Simulation summary

According to r2SCAN+rVV10 shifted to the HSE06 gap, CsYBe2Br8 (R-3) has a RI at 589 nm (polarization ⊥ c) of 1.88 and a real part of the refractive index for E ∥ c at 589 nm of 1.89.